Task: estimate the r2SCAN result for Na2BiAuCl6 in R3.
Answer: calculated electronic band gap 3.06 eV

Q: What does HSE06 give for Cs2TiF6 in P-3m1?
A: The calculated electronic band gap is 7.21 eV.

Q: What does r2SCAN give for ScHf3B2N3 in P3m1?
A: The calculated electronic band gap is 0.00 eV.

Q: What does anisotropic Eliashberg theory in PBEsol give for β′-AgZn in Pm-3m?
A: The T_c obtained by solving the anisotropic Eliashberg equations is 0.0 K.

Task: estimate the r²SCAN+rVV10 result for Sr3Zn3As4 in I-43d.
Answer: V/N 22.6 Å^3/atom

Q: What does r²SCAN+rVV10 give for LiBr3·2H2O in P2/m (remark: without LO-TO splitting)?
A: The highest phonon wavenumber at q = 0 (without LO–TO splitting) is 3700 cm-1.

Q: What does r²SCAN, of the electrons alone give for Hg(SCN)2 in C2/m?
A: The birefringence Δn is 0.647 and the n is 1.969.

Task: estimate the r²SCAN+D4 result for HgTiMoO6 in Cm.
Answer: formation energy from the elements -2.12 eV/atom